crystal & space group & theory & remark & net spin moment [μB/atom] & experimental value \\
\hline
SbAs3O6 & P4332 & HSE06 & - & 0.00 & - \\
ThIr3B2 & P6/mmm & r2SCAN & the magnetic order is undecided & 0.00 & - \\
Sn2Au2Sr & P4/nmm & r2SCAN & - & 0.00 & - \\
NaYSi2O & R-3m & r2SCAN & - & 0.00 & - \\
AgBa8P5 & I-4 & r2SCAN+rVV10 & - & 0.00 & - \\
PtCo & I41/amd & r2SCAN & - & 1.21 & PtCo (L1_0, P4/mmm): saturation moment per atom = 0.95 μB (sample only partially ordered, neutron diffraction) \\
NiPdO2 & R-3m & r2SCAN & the magnetic order is undecided & 0.26 & - \\
WO3 & P63/m & r2SCAN+U & - & 0.00 & - \\
YAgCu4O8 & I-4 & r2SCAN & - & 0.00 & - \\
CaSi3F & P-3m1 & r2SCAN & - & 0.00 & - \\
Cu2CeSrO4 & P2/m & r2SCAN+U & - & 0.00 & - \\
CuNb2Ti & R-3m & r2SCAN & the magnetic order is undecided & 0.06 & - \\